Computed values

Compound; Space group; Method; λep; experimental value
Th2CH3; P-3m1; linear response in r2SCAN; 1.06; -
WC-type MoC; -; linear response in PBEsol; 0.17; MoC (phase not stated): electron–phonon coupling constant = 0.67
Na2CdPb; F-43m; linear response in PBEsol; 0.23; -
Sc3SnN; Pm-3m; linear response in PBEsol; 0.36; -
AlP2; Pa-3; linear response in PBEsol; 0.55; -
YbMgGa4; P-6m2; linear response in PBEsol; 0.20; -
Y2C2S; C2/m; linear response in PBEsol; 0.46; -
NaAg2; Fd-3m; linear response in PBEsol; 0.18; -
ZrCd; P4/nmm; linear response in PBEsol; 0.57; -
RuSn2; I4/mcm; linear response in PBEsol; 0.60; -
Lu2NH2; P-3m1; linear response in PBEsol; 0.33; -
MoRh2Zn; P4/mmm; linear response in r2SCAN; 0.51; -
MgIn2; I4/mmm; linear response in PBEsol; 0.69; -
PdAgPb4; I422; linear response in PBEsol; 0.65; -
Hf3NbC4; Pm-3m; linear response in PBEsol; 0.39; -
Ti2TcAg; P4/mmm; linear response in PBEsol; 0.54; -